DFT results

1. Rh4SbTe7 (R3): optB86b-vdW computed band gap E_g 0.00 eV
2. lead bismuth oxybromide (PbBiO2Br) (Cmcm): HSE06 computed direct gap E_g^dir 3.15 eV; vs lab value: PbBiO2Br (I4/mmm): band gap 2.47 eV
3. KNa(NO3)2 (Cc): r2SCANh computed direct gap E_g^dir 5.00 eV, crystal density 2.28 g/cm^3, energy above the lowest-energy combination of other phases 12 meV per atom
4. Ca2AuSb (Pnma): r2SCAN+rVV10 magnetic moment 0.00 μB/atom